DFT results

RPBE//rev-vdW-DF2 gives H$_{2}$O adsorbed on Mo(110) already carrying 8.0 O adatoms per square nanometre (lateral cell area: 1.12 nm²) (remark: the same calculation in rev-vdW-DF2 missed its lab check on clean surfaces) an adsorbate binding energy (negative = attractive) of -0.27 eV and a coverage-induced change in adsorption energy from the clean surface (positive if weaker) of 0.02 eV.